Simulation summary

amorphous Ge40Te39Se21 | DFT (r2SCAN) (remark: a learned potential made the glass) | static dielectric constant: 21.0
Si18.5B13.1Y4.7O63.7 glass | DFT (r2SCAN) (remark: a learned potential made the glass) | static dielectric constant: 4.89
amorphous Ge27Sb22Se42Te9 | DFT (r2SCAN) (remark: a learned potential made the glass) | static dielectric constant: 25.2
germanium-tellurium-selenium glass (42 at.% Ge, 29 at.% Te and 29 at.% Se) | DFT (r2SCAN) (remark: a learned potential made the glass) | static dielectric constant: 21.4
Y19.9Ta14.4O65.8 glass | DFT (r2SCAN) (remark: a learned potential made the glass) | static dielectric constant: 19.5
Sb3S7 glass | DFT (r2SCAN) (remark: a learned potential made the glass) | static dielectric constant: 13.8
Hf29.4Lu4.8O65.9 glass | DFT (r2SCAN) (remark: a learned potential made the glass) | static dielectric constant: 17.9
In17.5Hf11.9Zn10.3O60.3 glass | DFT (r2SCAN) (remark: a learned potential made the glass) | static dielectric constant: 17.6